[PBEsol] Sn3SeTe2 in P-3m1, neutral Te interstitial, 24-atom cell, from the pure elements: formation energy E_f = 2.73 eV
[PBEsol] InGa₂Al₃N₆ in P1, neutral nitrogen vacancy (V_N) (site 1 of 6), 24-atom cell, from the pure elements (remark: doubtful: it relaxed to a cell whose proportions differ from the given one's by over 8%): formation energy E_f = 3.94 eV
[LDA] ordered Sn₀.₂Ge₀.₈S₀.₂Te₀.₈ in P1, neutral tellurium vacancy (V_Te) (site 2 of 4), 30-atom cell, from the pure elements (remark: doubtful: it includes the strain energy of another functional's geometry): formation energy E_f = 2.98 eV
[LDA] Mo₂CuNiAl₈ in P4/mmm, neutral nickel antisite on the molybdenum site (Ni_Mo) (next to 8 Al and 2 Cu), 24-atom cell, from the pure elements (remark: doubtful: it includes the strain energy of another functional's geometry): formation energy E_f = 1.04 eV
[PBEsol] ordered Hf₀.₅Ti₀.₅Si₂ in F222, neutral titanium antisite on the hafnium site (Ti_Hf), 36-atom cell, from the pure elements: formation energy E_f = -0.23 eV
[MACE-MPA-0 (machine-learned potential)] CdSnPAs in R3m, neutral Cd vacancy, 28-atom cell, from the pure elements: formation energy E_f = 1.21 eV
[PBEsol] Ge2SiN4 in Cc, neutral N vacancy (site 3 of 4), 28-atom cell, from the pure elements (remark: doubtful): formation energy E_f = 3.37 eV
[PBEsol] WIrO₆ in P4/mmm, neutral iridium vacancy (V_Ir), 32-atom cell, from the pure elements (remark: doubtful: it includes the strain energy of another functional's geometry): formation energy E_f = 9.73 eV
[SevenNet-0+D3(BJ) (machine-learned potential)] Cs₃BrI₂ in Cmmm, neutral bromine vacancy (V_Br), 24-atom cell, from the pure elements: formation energy E_f = 2.42 eV
[SevenNet-0 (machine-learned potential)] Hf2Zr3CN4 in Cm, neutral N vacancy (site 2 of 4), 30-atom cell, from the pure elements: formation energy E_f = 3.57 eV
[optB88-vdW] ZrN in P63/mmc, neutral H interstitial, 36-atom cell, Zr-rich (remark: doubtful: it includes the strain energy of another functional's geometry): formation energy E_f = 0.56 eV
[LDA] MgCd₂Hg₃Te₆ in P3m1, neutral tellurium vacancy (V_Te) (next to 3 Hg and 1 Mg), 36-atom cell, from the pure elements (remark: doubtful: it includes the strain energy of another functional's geometry): formation energy E_f = 2.61 eV
[PBEsol] 8H-zinc sulfide, neutral zinc vacancy (V_Zn) (site 3 of 4), 48-atom cell, Zn-rich: formation energy E_f = 4.12 eV
[PBE] Ba₅Al₅Pb in P6̄m2, neutral lead interstitial (Pbᵢ), 33-atom cell, from the pure elements: formation energy E_f = 0.80 eV
[PBE] ordered WS₁.₅Se₀.₅ in P3m1, neutral interstitial oxygen atom (Oᵢ), 24-atom cell, from the pure elements (remark: doubtful: it includes the strain energy of another functional's geometry): formation energy E_f = 1.08 eV
[LDA] TaSi3C4 in P3m1, neutral C vacancy (site 2 of 4), 32-atom cell, from the pure elements (remark: doubtful: it includes the strain energy of another functional's geometry): formation energy E_f = 2.33 eV
[r2SCAN] Si2GeSn in P3m1, neutral Si-on-Ge antisite, 36-atom cell, from the pure elements: formation energy E_f = 0.05 eV
[MACE-MPA-0+D3(BJ) (machine-learned potential)] LiNbO3-type lithium tantalate, neutral lithium vacancy (V_Li), 40-atom cell, from the pure elements: formation energy E_f = 3.82 eV
[PBE] chalcopyrite copper indium diselenide in I4̄2d, neutral indium antisite on the copper site (In_Cu), 32-atom cell, from the pure elements (remark: doubtful): formation energy E_f = 1.13 eV
[PBE] Si₃As₄ in P4̄3m, neutral silicon vacancy (V_Si), 28-atom cell, Si-rich (remark: doubtful: it includes the strain energy of another functional's geometry): formation energy E_f = 0.65 eV
[PBE] TiSi₃C₄ in Pmm2, neutral silicon vacancy (V_Si) (site 2 of 2), 32-atom cell, from the pure elements (remark: doubtful: it includes the strain energy of another functional's geometry): formation energy E_f = 7.11 eV
[PET-MAD-S 1.6 (machine-learned potential)] delta-Pd2Al3 in P-3m1, neutral Pd vacancy, 30-atom cell, Al-rich: formation energy E_f = 0.77 eV
[SCAN] TiNiGe in Pnma, neutral H interstitial, 24-atom cell, from the pure elements (remark: doubtful: it includes the strain energy of another functional's geometry): formation energy E_f = 0.23 eV
[rVV10] MgO in Fm-3m, neutral Mg vacancy, 54-atom cell, O-rich: formation energy E_f = 2.36 eV